{"compound": "rhombohedral PtCo2Ir(11-20) slab", "space_group": "R-3m", "system": "5.3 Å thick", "method": "r2SCAN", "mean NN distance [angstrom]": 2.495, "slab thickness between the outermost nuclei [angstrom]": 4.026, "minimum interatomic distance [angstrom]": 2.459}
{"compound": "cubic WV3(110) slab", "space_group": "Fm-3m", "system": "8.5 Å thick", "method": "r2SCAN", "mean NN distance [angstrom]": 2.523, "slab thickness between the outermost nuclei [angstrom]": 6.241, "minimum interatomic distance [angstrom]": 2.499}
{"compound": "B-tantalum pentoxide", "system": "substitutional Sb impurity at the Ta site (Sb_Ta), sublattice concentration 1/8", "method": "PBE0", "theoretical widest DOS gap near the Fermi level EF [eV]": 5.346, "theoretical energy gap between occupied and unoccupied states [eV]": 5.346, "expt.": "undoped Ta2O5 (phase not stated): band gap = 4.0 eV (approximate)"}
{"compound": "trigonal TiHf2Te6", "space_group": "P-3m1", "system": "substitutional Se impurity at the Te site (Se_Te) (site 1 of 3), sublattice concentration 1/24", "method": "HSE06+D3(BJ)", "average DOS within approximately ±0.4 eV of the Fermi level [states/eV per atom]": 0.223}
{"compound": "trigonal Sn3Ti2S6Se4", "space_group": "P3m1", "system": "substitutional As impurity at the Se site (As_Se) (site 1 of 4), sublattice concentration 1/12", "method": "r²SCAN+D3(BJ)", "a-axis length [angstrom]": 3.618, "c [angstrom]": 30.07, "average nearest-neighbor distance at the 3-coordinate dopant site [angstrom]": 2.683, "relative change in volume per atom [%]": -0.201}
{"compound": "orthorhombic ordered Cd0.2Hg0.8S0.2Te0.8(100) slab", "space_group": "Imm2", "system": "9.0 Å thick", "method": "HSE12s", "theoretical lowest direct bandgap [eV]": 1.492}
{"compound": "tetragonal ZnAl11Fe16Ge4", "space_group": "I4mm", "method": "PBEsol+DMFT", "largest long-lived d-shell local moment in the paramagnetic state [μB]": 1.238, "largest unscreened (instantaneous) d-shell local moment [μB]": 1.988}
{"compound": "WIr5Al4", "space_group": "P4/mmm", "system": "(110) surface, 6.2 Å film", "method": "HSE06", "theoretical E_gap [eV]": 0.00}
{"compound": "orthorhombic AlSc2P3", "space_group": "C222", "method": "HSE06", "me* [m_e]": 1.36}
{"compound": "tetragonal Cu2AgMg", "space_group": "I-4m2", "method": "r2SCAN", "average DOS within approximately ±0.2 eV of the Fermi level [states/eV per atom]": 0.287, "Fermi velocity averaged over the Fermi surface [10⁵ m/s]": 11.86}
{"compound": "monoclinic ordered SnS1.75Te0.25", "space_group": "Pm", "system": "neutral antisite Sn on the S sublattice (Sn_S) (site 4 of 7), 24-atom host supercell, chemical potentials taken from the elemental phases", "method": "rVV10", "E_form [eV]": 0.93}
{"compound": "trigonal ScGeSb3Te7", "space_group": "P3m1", "system": "neutral Te-site vacancy (V_Te) (site 4 of 7), 36-atom host supercell, chemical potentials taken from the elemental phases", "method": "r²SCAN+rVV10", "E_form [eV]": 1.76}
{"compound": "monoclinic AuMnSe4", "space_group": "P2/m", "method": "MS0", "average DOS within approximately ±0.4 eV of the Fermi level [states/eV per atom]": 0.220, "spin polarization around the Fermi energy [%]": -70.42, "largest atomic spin magnetic moment [μB]": 2.059}
{"compound": "monoclinic ordered NbPdSi0.75Ge0.25", "space_group": "Pm", "method": "PET-OMat-S (machine-learned potential)", "VRH shear modulus G [GPa]": 78.77, "Hill Young's modulus EH [GPa]": 207.1, "largest normal-mode wavenumber at the simulation cell's Brillouin-zone center [cm⁻¹]": 372.5, "energy relative to the composition-weighted average of NbPdSi and NbPdGe in their Pnma forms [meV per atom]": 0.234, "ν_VRH": 0.314, "longitudinal acoustic velocity (polycrystalline average) [km s⁻¹]": 5.849}
{"compound": "orthorhombic ordered Ta0.25Nb0.75Mo", "space_group": "Pmmm", "system": "neutral Mo-site vacancy (V_Mo) (next to 6 Nb and 2 Ta), 32-atom host supercell, chemical potentials taken from the elemental phases", "method": "SevenNet-0 (machine-learned potential)", "E_form [eV]": 2.41}
{"compound": "Pd5Au2Cu", "space_group": "I4/mmm", "system": "Ag substituting for Pd (next to 4 Au and 8 Pd), 1 in 20", "method": "r2SCAN", "average DOS within approximately ±0.4 eV of the Fermi level [states/eV per atom]": 0.900}
{"compound": "A15 V3Ge", "system": "substitutional Si impurity at the vanadium site (Si_V), sublattice concentration 1/24", "method": "r²SCAN+SOC", "average DOS within approximately ±0.4 eV of the Fermi level [states/eV per atom]": 0.959}
{"compound": "ullmannite-type BiIrSe", "system": "substitutional Pb impurity at the Bi site (Pb_Bi), sublattice concentration 1/8", "method": "HSE06", "theoretical widest DOS gap near the Fermi level EF [eV]": 0.982, "theoretical energy gap between occupied and unoccupied states [eV]": 0.000}
{"compound": "Pt3Cu4", "space_group": "R3", "system": "neutral B interstitial, 28-atom cell, Pt-rich", "method": "r2SCAN", "E_form [eV]": 0.33}
{"compound": "orthorhombic ordered Mg0.5Zn0.5O", "space_group": "Pmc2_1", "system": "substitutional P impurity at the O site (P_O) (next to 3 Mg and 1 Zn), sublattice concentration 1/16", "method": "DD-RSH-CAM", "theoretical widest DOS gap near the Fermi level EF [eV]": 2.529, "theoretical energy gap between occupied and unoccupied states [eV]": 2.529, "net μ_spin per cell [μB]": 1, "largest atomic spin magnetic moment [μB]": 0.359, "expt.": "Mg0.5Zn0.5O (alloy): band gap = 4.5 eV (film, metastable solid solution)"}
{"compound": "BaAg2GeS4", "space_group": "I222", "system": "(001) surface, 4.0 Å film", "method": "PBEsol", "surface energy per unit area [J m⁻²]": 0.39}
{"compound": "rhombohedral SrBa3As", "space_group": "R-3m", "system": "substitutional La impurity at the Ba site (La_Ba), sublattice concentration 1/21", "method": "r2SCAN", "average DOS within approximately ±0.4 eV of the Fermi level [states/eV per atom]": 1.050}
{"compound": "triclinic Ta2Ti8C5", "space_group": "P-1", "method": "HSE06", "average DOS within approximately ±0.4 eV of the Fermi level [states/eV per atom]": 0.487}
{"compound": "tetragonal AlScGe(001) slab", "space_group": "I4/mmm", "system": "13.7 Å thick", "method": "HSE06", "remark": "doubtful: it includes the strain energy of another functional's geometry", "surface energy per unit area [J m⁻²]": 0.94}